Computed values

Compound & Space group & Functional & Theoretical band gap [eV] \\
\hline
Au$_3$Cu$_4$Rh & #139 & r²SCAN & 0.00 \\
RhGaMnO$_6$ & #102 & HSE & 0.73 \\
Pd$_2$LaH$_3$ & #9 & r²SCAN & 1.02 \\
C$_5$H$_5$N$_5$O$_5$ & #15 & r2SCAN+rVV10 & 1.40 \\